Computed values

According to HSE, extra C atom at an interstitial site near the amorphous HfO2/amorphous InGaZn4O7 interface (4.5 Å into the amorphous InGaZn4O7 from interface 2, bonded to 3 O at charge +4, bonded to 1 Ga + 2 O at charge +2) (remark: one site in one model; one charge is only metastable; the glass itself may hold the carrier; includes a wider rearrangement of the stack; the defect moves or rebonds away from this site; not converged with the cell's size; this method missed its lab check) has a defect level (+4/+3) above E_V of a-InGaZn4O7 of 2.64 eV, an energy from the +4/+3 transition level up to the amorphous InGaZn4O7 CBM of -0.16 eV, a defect level (+4/+3) above E_V of a-HfO2 of 2.67 eV and an energy from the +4/+3 transition level up to the amorphous HfO2 CBM of 2.89 eV.